DFT results

[r2SCAN+rVV10] GaN(10-10), with one NH2 on each top Ga and one H on each top N, reaction N-H* + SiH3(NiPr2) → N-SiH3* + HNiPr2 (first ligand exchange), 0.99 nm² cell: length of the new Si-N bond in the product = 1.71 Å